First-principles data

According to HSE06, Ca on Hf's site next to Ti on Hf's site in monoclinic HfO2 (P21/c) (charge -1, spin 1/2, about C1 symmetry, nucleus: Ti with 6 O at 1.84 to 2.16 Å, part of the defect, 2.78 Å from the atom with the most spin) (remark: not checked against measurements; this charge is never the stable one) has a C_Q(⁴⁷Ti) of -19.9 MHz and an EFG asymmetry parameter η of 0.55.

At the r2SCAN on HSE06 geometries level, a vanadium dopant on a Ti site in anatase (TiO2) (charge -1, spin 1, about C2v symmetry, nucleus: Ti with 6 O at 1.88 to 1.99 Å, 3.75 Å from the atom with the most spin, mean of 2 alike) (remark: not checked against measurements) shows a C_Q(⁴⁷Ti) of -9.15 MHz.

According to r2SCAN on HSE06 geometries, the V_O–Ti_Hf complex in hafnon (HfSiO4) (charge -2, spin 1, about Cs symmetry, nucleus: Ti with 6 O at 2.21 to 2.55 Å, part of the defect and with the most spin) (remark: not checked against measurements) has a C_Q(⁴⁷Ti) of -16.3 MHz.